Computed values

LAK on r²SCAN geometries predicts that an O atom (neighbours Zn at 2.00 Å (which has 4 O), Zn at 2.08 Å (5 O), In at 2.11 Å (4 O), In at 2.15 Å (4 O); 2.41 Å from the defect) at an O vacancy holding one H (charge +1; as H on metal; the missing O was bonded to 4 In; nearest metals In at 2.2 Å, In at 2.2 Å, In at 2.5 Å, In at 3.1 Å and Zn at 3.4 Å) in a-InGaZnO (In:Ga:Zn = 10:1:1) (remark: such values missed their lab check; a learned potential made the glass) has a ¹⁷O C_Q of 2.00 MHz and a ηQ of 0.44.
PBEsol ΔSCF on r²SCAN+rVV10 geometries predicts that a C atom (in a molecule with no bond to the surface; bonded to 3 H and C; one of 4 alike) of intact adsorbed SiH3(NiPr2) on OH-terminated amorphous SiO2 (4.1 OH nm⁻²) (coverage 0.69 per nm²) (remark: not checked against measurements; one small patch, and a learned potential made the glass; the surface is metastable, as it has a lower form; at best metastable, as a reacted form is lower) has a ΔBE(C 1s) vs. C bonded to 3 H and C in SiH3(NiPr2)(g) of 0.13 eV.
B2GP-PLYP-D3(BJ)//ωB97X-D3(BJ) predicts that the gas-phase dissociative electron attachment e⁻ + AlH(NMe3) → Al(NMe3) + H⁻ (remark: not checked against measurements) has a thermodynamic threshold (T = 0 K) of 2.53 eV.
ωB97M-V/SMD//B3LYP-D4 gives the third transition state in the aqueous cleavage of the B-O bond of B(OH)2-OSi(OH)3 (a cluster model of borosilicate glass) by NH3 (3 further explicit waters, etchant at 1 mol/L, associative path; at this point: B-O breaks) a B-O Wiberg bond order (bond to the leaving group) of 0.29, a net atomic charge of the boron centre from intrinsic atomic orbitals of 0.93 e and a net atomic charge of the leaving O from IAO population analysis of -0.81 e.
r²SCAN+rVV10 predicts that P21/c-phase HfO2 with 6.25% of cation sites Al, 3.12% of cation sites Ce and 1.56% of O sites vacant to compensate charge (stress-free, one quasi-random Hf29Al2CeO63 cell) (remark: not checked against measurements) has a mean optical dielectric constant of 4.58.
optB88-vdW//rev-vdW-DF2 predicts that *Mo(NH2)(CO)2 → *Mo(CO)2 + *NH2 on β-Mo2N(001) (Mo/N-terminated) (remark: the same calculation in rev-vdW-DF2 missed its lab check; the surface itself rearranges) has an activation energy from the adsorbed reactant of 1.33 eV.
rev-vdW-DF2 predicts that CH2CH(CH)O on Pt(111) (remark: some starts fell apart, so it may be short-lived) has a Bader net charge Q_ads of -0.38 e, a work function shift on adsorption at 1 adsorbate per 1.29 nm² of -0.44 eV and an upper end of the adsorbate's harmonic vibrational spectrum of 3009 1/cm.
HSE06-D3(BJ)//r²SCAN+rVV10 predicts that the reaction Si2H6(g) → SiH3* + SiH3* (dissociative adsorption) at the two atoms of one dimer (bare Si and bare Si) on otherwise H-covered Si0.5Ge0.5(001)-2×1, strained to the lattice of Si (−2.0%) (2.36 nm² cell) (remark: not checked against measurements; one random arrangement of the alloy) has an E_ads before reaction (negative = bound) of -0.64 eV and a reaction energy with the separated reactants as the zero of energy, to the product of -2.84 eV.
ωB97M-V//r²SCAN+rVV10 gives the reaction Hf(tfac)2* + 2 Cl* → Hf vacancy + HfCl2(tfac)2(g) (tfac = trifluoroacetylacetonate) at a top Hf atom (originally bonded to 4 O and 3 Cl) on chlorinated m-HfO2(-111), Cl areal density 9.2 × 10¹⁴ cm⁻² (1.31 nm² cell) (remark: not checked against measurements; includes the strain of a crowded layer; may include a rearrangement of the surface) an E_des(etch product) of 2.41 eV.
LAK on r²SCAN geometries predicts that an In atom (bonded to 6 O; 3.08 Å from the defect) at interstitial H (charge -1; as a hydroxyl; nearest metals Ga at 2.3 Å, Ga at 2.5 Å, Zn at 2.8 Å, In at 2.9 Å and In at 3.0 Å) in non-crystalline InGaZnO4 (remark: such values missed their lab check, which had only other elements; a learned potential made the glass; it may ionize in a larger cell; metals trap two of the electrons, and in HSE06 such forms are almost never as stable as charge +1; includes a lasting rearrangement of the glass) has a nuclear quadrupole interaction constant C_Q(¹¹⁵In) of -200 MHz.
PBE0-D3(BJ)//ωB97X-D3(BJ) gives gaseous CoI(CO)2 (name: dicarbonyliodocobalt) (remark: not checked against measurements) an adiabatic electron affinity of 1.85 eV.
r²SCAN+rVV10 on rescaled rev-vdW-DF2 geometries predicts that subsurface F migration toward the Si-terminated (111) surface of TiSi2 (C54) (axes a < b < c, 1.5 F atoms/nm², from its most stable site up to 2.15 Å deep to that on the surface) (remark: not checked against measurements; the clean surface is partly reconstructed) has an overall barrier height excluding zero-point energy of 0.07 eV.
r²SCAN on r²SCAN+rVV10 geometries predicts that a surface Si atom (bonded to 3 Si, and to F of the adsorbate; 2.9 Å below the adsorbate-free surface's top heavy atom; one of 2 alike) beside reacted ClF3 (split into Cl (on Si) and 3 × F (on Si)) on (2×1)-reconstructed Si(100) surface with one Si–NH2 and one Si–H per dimer, all Si–NH2 on the same side of the row (coverage 0.85 per nm²) (remark: other products may be lower) has an initial-state Bader charge of Si (no core hole) of 0.69 e and a Bader charge of Si with the core hole (hole charge included) of -0.35 e.
optB88-vdW on rev-vdW-DF2 geometries gives an ordered monolayer of the alcohol C18H38O (R-OH → RO* + H*, R = octadecyl, H* on a surface anion) on uncoated Cu2O(111) substrate (4.84 molecules per nm², 3 per cell) (remark: not checked against measurements; a non-stoichiometric surface may be more stable; not every molecule is bonded to the surface; protons moved, so the layer isn't quite the equation's product; includes a rearrangement of the surface) a SAM formation energy per molecule vs the unfunctionalized surface and gas-phase precursor (negative if exothermic) of -3.16 eV.
RPBE gives one adsorbed copper atom at a step with a triangular microfacet (B type) on the (0001) surface of ruthenium (remark: the same calculation in r2SCAN+rVV10 missed its lab check on barriers) an energy barrier for adatom hops across the upper terrace of 0.106 eV, an edge-diffusion activation barrier at the lower step edge (hop mechanism) of 0.424 eV, an Ea for step descent by hopping (initial state at the upper step edge) of 0.472 eV, an ES barrier for descent by hopping, E_saddle(step) − E_saddle(terrace) of 0.427 eV, an activation energy for step descent via the exchange mechanism, starting at the upper edge of 1.149 eV and an ESB for descent by exchange (descent transition state relative to terrace transition state) of 1.104 eV.
r²SCAN+rVV10//rev-vdW-DF2 gives decomposition of adsorbed CHCHCHCHC to adsorbed CHCHC and adsorbed C2H2 on the Mo(321) surface (remark: the same calculation in rev-vdW-DF2 missed its lab check) an activation energy from the adsorbed reactant of 0.81 eV.
ωB97M-V//ωB97X-D3(BJ) predicts that the gas-phase addition RuOF4 + CH3OH → Ru(CH3O)(OH)F4 (remark: spin-contaminated) has an Eckart-barrier tunnelling transmission coefficient at 100 °C for the highest saddle point along the triplet reaction path of 2.9, an Eckart-barrier tunnelling transmission coefficient at 200 °C for the highest saddle point along the triplet reaction path of 1.9, an Eckart-barrier tunnelling transmission coefficient at 300 °C for the highest saddle point along the triplet reaction path of 1.5 and an Eckart-barrier tunnelling transmission coefficient at 400 °C for the highest saddle point along the triplet reaction path of 1.3.
harmonic transition-state theory on optB88-vdW//rev-vdW-DF2 predicts that the reaction Ru(Me-amd)(CO)* → Ru(CO)* + Me-amd* on Ru/Si-terminated CsCl-type RuSi(110) (Me-amd: N,N'-dimethylacetamidinate) (remark: the same calculation in rev-vdW-DF2 missed its lab check on barriers) has a log10(k1/s⁻¹), forward step, T = 200 °C of 4.3, a log10(k1/s⁻¹), forward step, T = 300 °C of 5.7, a log10(k1/s⁻¹), forward step, T = 400 °C of 6.8 and a log10 of the reverse rate constant in s⁻¹ at 300 °C, per site at unit coverages of 11.2.
transition-state theory on ωB97M-V//r²SCAN+rVV10 predicts that the reaction O-H* + Ru(tmm)(CO)3 → O-Ru(CO)3(tmm·H)* (Ru(tmm)(CO)3 = tricarbonyl(trimethylenemethane)ruthenium) at a full inhibitor layer of butanal (bound by butanal + H* → C4H9O*; 3.0 per nm²) on hydroxylated monoclinic ZrO2 (-111) surface with a bridging OH density of 4.5 nm⁻² (1.33 nm² cell, gas at 10 Pa) (remark: not checked against measurements; from a constrained structure, not a true saddle; the product can fall back, so it assumes a further step that takes 1 s; the true top may be higher; with estimated vibrations) has a lg(r_net / s⁻¹) per site, competing pathways excluded, T = 150 °C of -22.5, a lg(r_net / s⁻¹) per site, competing pathways excluded, T = 250 °C of -20.8 and a lg(r_net / s⁻¹) per site, competing pathways excluded, T = 350 °C of -19.6.
HSE06 hybrid DFT predicts that the W_Hf defect in ordered Hf0.5Zr0.5O2 [Pc, #7] (net spin 0 μB at charge +2 and 1 μB at charge +1) (remark: such barriers missed their lab check, and real ones can be far lower) has a classical electron-capture energy barrier from the crossing of the configuration-coordinate curves, initial charge +2 of 0.78 eV and an electron capture barrier from Marcus theory (initial charge state +2) of 0.66 eV.
r²SCAN+rVV10 gives a ferroelectric o-phase (Pca21) Hf0.5Zr0.5O2 (001) layer between two grounded N-terminated VN (111) contacts (8 cation planes thick, ordered alloy, rock-salt VN strained to fit the film, abrupt single-domain model, polarization counted from cubic fluorite) (remark: the same calculation in HSE06 missed its lab check; an electrode reconstructed; sensitive to spin) a Schottky barrier for electrons ΦBn (P away from the contact) of 1.94 eV, an n-type Schottky barrier with polarisation pointing towards the interface of 2.99 eV, a Φp (P pointing away from the interface) of 2.73 eV and a φBp at the interface where P points from the film into the electrode of 1.69 eV.
r²SCAN + one-dimensional multiphonon theory with HSE06 coupling predicts that the Cd_Al defect in sapphire (Al2O3) (net spin 1 μB at charge 0 and 0 μB at charge -1) (remark: from an extrapolated curve; other routes probably dominate; depends on where the coupling is taken; such values missed their lab check badly, and real capture can be far faster) has a hole capture cross section by direct multiphonon emission at 300 K for the defect in charge state -1 of 1.5e-14 cm².
optB88-vdW//rev-vdW-DF2 gives the reaction Rh(CH3C(O)CC(CH3)O)* → Rh* + CH3C(O)CC(CH3)O* on Al/Rh-terminated RhAl(110) (remark: the same calculation in rev-vdW-DF2 missed its lab check) an activation energy from the adsorbed reactant of 0.09 eV.
ωB97M-V//PBE0-D3(BJ) predicts that the gas-phase reaction B(OiPr)3 + HF → BF(OiPr)2 + iPrOH (remark: not checked against measurements) has an enthalpy change of the reaction at 298 K of -10.1 kJ mol⁻¹, a free energy change ΔG for the reaction at 298 K, 1 bar of -27 kJ mol⁻¹, a free energy change ΔG for the reaction at 500 K, 1 bar of -40 kJ mol⁻¹ and a free energy change ΔG for the reaction at 700 K, 1 bar of -53 kJ mol⁻¹.